Calculated properties

crystal & space group & case & theory & remark & result \\
\hline
Sn₂ZnY(100) & P4/nmm, #129 & 8.6 Å film & rVV10 & doubtful: it includes the strain energy of another functional's geometry & E_surf 0.96 J/m^2 \\
Na2ZnPH & P21/m & (010) surface, 9.9 Å film & HSE12 & - & theoretical direct band gap 2.708 eV \\
InPtRhSc(100) & I-4m2, #119 & 6.4 Å film & HSE06 & doubtful & WF 3.93 eV \\
Sn₄CoFe(100) & I422, #97 & 6.3 Å film & HSE06 & - & theoretical bandgap energy 0.00 eV \\
rocksaline MoMgN₂ & - & tungsten atom occupying a molybdenum lattice site (W(Mo)), 1 in 8 & HSE06 & - & theoretical largest Eg near the Fermi energy 1.214 eV; theoretical HOMO-LUMO energy gap ΔEHL 1.214 eV \\
Rh₅Nb & Cmmm, #65 & - & PBEsol & without LO-TO splitting & highest-frequency Γ mode without LO–TO splitting 253 cm⁻¹ \\
PtLa₄SeS₂ & P2/m, #10 & phosphorus atom occupying a sulfur lattice site (P(S)) (site 1 of 2), 1 in 8 & PET-MAD-S 1.6 (machine-learned potential) & - & ΔE_sub 1.01 eV \\
Sn₂Al₃RuY₃ & P31m, #157 & neutral yttrium vacancy (V(Y)), 27-atom cell & r2SCAN & - & average outward breathing displacement of the defect's nearest neighbours -0.036 angstrom; maximum change in position of a host atom 0.115 angstrom \\
Pt3Al & Pm-3m & - & HSE06 & - & density of states N(E) averaged over approximately EF ± 0.4 eV 0.496 states/eV per atom \\
HfZnN₂(11-20) & P3m1, #156 & 4.8 Å film & r2SCAN & - & theoretical bandgap energy 2.06 eV \\
Cd₇MgS₄Se₄ & P1, #1 & neutral magnesium interstitial (Mgᵢ), 32-atom cell & B3PW91 & - & theoretical largest Eg near the Fermi energy 1.080 eV; theoretical HOMO-LUMO energy gap ΔEHL 0.959 eV \\
Hf2SnSe6 & - & V substituting for Sn in a sheet, 1 in 4 & PBEsol & - & ΔE_sub -0.94 eV \\